First-principles data

Calculations on the (010) face of Ag2CuAl4 in Imm2 (film 9.6 angstroms in thickness) with r2SCAN+D3(BJ) (remark: doubtful) yield an average DOS within approximately ±0.2 eV of the Fermi level of 0.374 states/eV per atom.
With DFT-r2SCAN, we obtain for the (001) surface of NiAl12 in Im-3 (11.2 Å film) (remark: doubtful) an average DOS within approximately ±0.2 eV of the Fermi level of 0.375 states/eV per atom.